Computed values

1. ZrTi3 (P63/mmc), (11-20) surface: r²SCAN E$_{surf}$ 2.03 J/m^2
2. Zr2Zn3Al (R-3m), (0001) surface: r²SCAN E$_{surf}$ 1.67 J/m^2
3. (12$\bar{1}$)-oriented Zn$_{15}$PdO$_{16}$ surface (P1, no. 1): r²SCAN E$_{surf}$ 1.03 J/m^2
4. (101)-oriented Bi$_4$As$_3$Te surface (Pm, no. 6): r2SCAN+rVV10 E$_{surf}$ 0.39 J/m^2
5. (101)-oriented ZrPd$_6$Zn surface (P4/mmm, no. 123): r²SCAN E$_{surf}$ 1.79 J/m^2
6. (10$\bar{1}$2)-oriented SrIr$_2$O$_6$ surface (P$\bar{3}$1m, no. 162): r²SCAN (remark: may be polar) E$_{surf}$ 0.95 J/m^2
7. Sr2NiTeO6 (P-1), (011) surface: r²SCAN E$_{surf}$ 1.11 J/m^2
8. (001)-oriented KRh$_2$P$_2$ surface (I4/mmm, no. 139): r²SCAN E$_{surf}$ 0.39 J/m^2
9. ($\bar{1}$11)-oriented VS$_2$I$_2$ surface (P$\bar{1}$, no. 2): r2SCAN+D4 E$_{surf}$ 0.15 J/m^2
10. (112)-oriented Ga$_4$SnSb$_2$Te surface (I$\bar{4}$2m, no. 121): r2SCAN+rVV10 (remark: may be polar) E$_{surf}$ 0.73 J/m^2
11. (010)-oriented Pb$_{16}$MnZr$_{15}$O$_{48}$ surface (P1, no. 1): r²SCAN (remark: may be polar) E$_{surf}$ 1.03 J/m^2
12. thulium iron silicide (TmFe3Si2) (#191), (20-21) surface: r²SCAN E$_{surf}$ 2.04 J/m^2
13. tetragonal Ni2Sb2Tb (1 1 0) surface (P4/nmm), NM calculation: r²SCAN E$_{surf}$ 0.94 J/m^2
14. TiIrGe (Pnma), (112) surface: r²SCAN E$_{surf}$ 1.67 J/m^2
15. Ag2CuSbTe4 (I-42m), (101) surface: r2SCAN+rVV10 (remark: perhaps lowered by a distortion) E$_{surf}$ 0.39 J/m^2
16. (102)-oriented Sr$_2$Sn surface (Pnma, no. 62): r²SCAN E$_{surf}$ 0.64 J/m^2